First-principles data

Calculations on MgBr2 (P63mc) (on the lattice of MgCl2) with r2SCANh yield a calculated lowest direct band-gap energy E_dir of 6.414 eV. Experimentally, unstrained MgBr2 (P-3m1) has a band gap of 8.2 eV. Calculations on AlBNP (#156) (external pressure of 10 GPa) with M06-2X yield a calculated lowest direct band-gap energy E_dir of 4.785 eV. With PBEsol, we obtain for ZrNiAl-type LaPdSn (uniaxially strained by +4.5% along [112̄0]) (remark: without LO-TO splitting) a highest optical phonon frequency at Γ of 172 cm^-1. With HSE06, we obtain for Sn₃Se₄TeS (#8) a calculated E_gap of 1.06 eV.